Simulation summary

amorphous multicomponent oxide with In, Ga and Zn cations in a mole ratio of 10:1:1, O atom (bonded to 4 In; 3.88 Å from the defect) at an O vacancy (charge +2; the missing O was bonded to 2 In and 1 Ga; nearest metals Ga at 2.1 Å, In at 2.4 Å, In at 2.4 Å, Zn at 2.9 Å and In at 3.5 Å); HSE06 on r2SCAN geometries (remark: such values missed their lab check; a learned potential made the glass; the sign means little, as η is near 1); ¹⁷O quadrupolar coupling constant C_Q: 2.79 MHz
F-terminated α-cristobalite SiO2(101) (4.9 F/nm²), intact adsorbed Sn(NMe2)4, coverage 0.61 per nm²; r2SCAN on r2SCAN+rVV10 geometries; adsorbate-induced vacuum level shift relative to the adsorbate-free surface: -1.13 eV
magnesium oxide MgO, B_Mg–Ga_Mg, charge 0, atom: B with 2 O at 1.38 Å and 1 Ga at 1.91 Å, part of the defect; DFT-r2SCAN; net Bader charge on B in the ground state: 1.59 e
BiSbTe3 in P2/m, Al_i defect, an ordered alloy; r2SCAN+rVV10; d_NN(Al–Te) at q = +3: 2.56 Å; d_NN(Al–Te) at q = +1: 2.63 Å
ligand redistribution Ta(CH3O)5(g) + Zn(C2H5)2(g) → Ta(C2H5)(CH3O)4(g) + Zn(C2H5)(CH3O)(g); collision-limit rate theory on PW6B95-D3(BJ)//ωB97X-D3(BJ) (remark: not checked against measurements; no saddle was found, and the real rate may be far lower); upper bound on log10(k_∞/cm³ molecule⁻¹ s⁻¹) at 100 °C: -19.3; upper bound on log10(k_∞/cm³ molecule⁻¹ s⁻¹) at 200 °C: -17.1; upper bound on log10(k_∞/cm³ molecule⁻¹ s⁻¹) at 300 °C: -15.6; upper bound on log10(k_∞/cm³ molecule⁻¹ s⁻¹) at 400 °C: -14.5
interstitial H near the interface of SiO2 on relaxed Si0.25Ge0.75(001), 2.8 Å into the amorphous SiO2 from interface 2, bonded to 1 Ge at charge +1, bonded to 1 H at charge -1; DFT-HSE06 (remark: one site in one model; the defect moves or rebonds away from this site); net magnetic moment (spin only) in charge state -1: 0.00 Bohr magnetons; distance from the H atom to its nearest bonded neighbour, H, charge state -1: 0.746 Å; IAO charge of the H atom, charge state -1: -0.02 e
aluminum arsenide AlAs, Be_Al–Vac_As, charge -1, Cs symmetry, local vibrational mode: the 2nd highest of 3; RPBE at r2SCAN's lattice; ω_harm (64-site cell, 1 k-point): 556 cm⁻¹
zinc oxide ZnO in P63mc, wurtzite structure, under a constant hydrostatic pressure of 4 GPa, in shear on (0001) along [1-100], other stresses relaxed, stress and strain counted from the hydrostatic state; DFT-r2SCAN; minimum phonon frequency over q-points commensurate with a small supercell at a shear strain of 28% (excluding acoustic modes at Γ, imaginary given as negative): 1.45 THz